First-principles data

Crystal, System, Theory, Remark, "Isotropic C-13 hyperfine parameter of the atom with the largest spin population, charge 0 [MHz]"
B_Si defect near the polar-face SiO2/4H-SiC interface, "1.5 Å into the amorphous SiO2 from interface 2, the C face, (000-1), of 4H-SiC against SiO2, at a site bonded to 1 C + 3 O", HSE06, one site in one model; this method missed its lab check, 87.7